PET-OMat-S (machine-learned potential) gives a neutral Y-on-Al antisite (8-fold site) in Y5PdAl4 (space group P4/mmm) (40-atom cell, from the pure elements) a formation energy of 1.45 eV.
PET-MAD-S 1.6 (machine-learned potential) predicts that the (010) surface of TaNb2 (space group Cmmm) (6.9 Å film) has a surface energy of 2.42 J/m2.
HSE12 gives the trigonal NbTi₂C₃(101̄0) surface (space group #164) (8.0 Å slab) a computed band gap of 0.00 eV.
HSE06 predicts that the orthorhombic Bi₂S₂Se(1 0 0) surface (space group #71) (12.2 Å slab) has an electron affinity of 3.69 eV.
HSE06 gives the (100) surface of HfVO4 (space group Pmmm) (7.7 Å film) an ionization energy of 5.57 eV.
r²SCAN gives the monoclinic AgGaOS(1 1 0) surface (space group #14) (9.2 Å slab) a computed band gap of 1.88 eV.
HSE06 gives In3Bi3Se8 (space group R-3m) (remark: doubtful: it includes the strain energy of another functional's geometry) a formation energy of -0.42 eV/atom.
PBEsol gives tetragonal Tl₂HgSiSe₄ (space group #121) a formation energy of -0.37 eV/atom.
MACE-MPA-0 (machine-learned potential) gives trigonal ordered Sn₀.₅Ge₀.₂₅Si₀.₂₅ (space group #164) (remark: without LO-TO splitting) a highest zone-center phonon frequency of 302 cm-1.
PBEsol gives neutral antisite Hf on the Bi sublattice in hexagonal Hf₆GaBi₂ (space group #189) (27-atom host supercell) a density of states within about 0.4 eV of the Fermi level of 0.618 states/eV per atom.
PBEsol+DMFT predicts that Co substituting for Mg in MgCN2 (space group R-3m) (1 in 16) has a largest lasting moment of a d shell in the paramagnet of 2.819 μB and a largest instantaneous moment of a d shell of 2.856 μB.
r²SCAN predicts that a neutral Cd vacancy in Zr5CdPb3 (space group P63/mcm) (36-atom cell) has a density of states within about 0.4 eV of the Fermi level of 0.737 states/eV per atom.
HISS predicts that the tetragonal BaCuCrAs₂(1 0 0) surface (space group #119) (8.1 Å slab) has a net magnetic moment of 0.60 μB/atom.
PBEsol predicts that orthorhombic TaIr₅ (space group #65) has an elastic Debye temperature of 429.2 K.
PBEsol gives the neutral Al vacancy (site 1 of 5) in trigonal InAl₅Sb₆ (space group #156) (48-atom host supercell) (remark: doubtful: the moment doesn't fit the electron count, so bands are partly filled on this k-mesh) a net spin moment of the cell of 0.523 μB and a largest spin moment on one atom of 0.077 μB.
PET-OMat-S (machine-learned potential) predicts that a Ga atom occupying a Sn lattice site in cubic HgSnBi₂ (space group #225) (1 out of 8) has a substitution energy of 0.14 eV.